Simulation summary

## Au3Sb (Pm-3m)
r2SCAN meta-GGA results
volume: 19.4 Å³ per atom

## Tl2AgU2S6 (C2/m)
r2SCAN+rVV10 results
volume: 27.4 Å³ per atom